Computed values

[rev-vdW-DF2] GeGa4Te7 (P-3m1), -1% uniaxial strain along [1-100]: a = 4.092 Å, c = 21.91 Å, theoretical density = 6.466 g/cm³, average nearest-neighbor distance ⟨d_NN⟩ = 2.811 Å, shortest bond length from Ga to its first coordination sphere = 2.747 Å, first-shell Ga bond distance (max.) = 3.076 Å